Calculated properties

We ran r2SCAN on P diffusion along the Σ11 (113)[1-10] symmetric tilt grain boundary in fcc Ir (remark: this method missed its lab check) and found that its migration energy of the substitutional phosphorus–iridium vacancy complex along [1-10] is 1.83 eV, its migration energy of the substitutional phosphorus–iridium vacancy complex along [33-2] is 2.24 eV, its Em^[1-10] (P interstitial/interstitialcy) is 2.28 eV and its Em^[33-2] (P interstitial/interstitialcy) is 2.99 eV.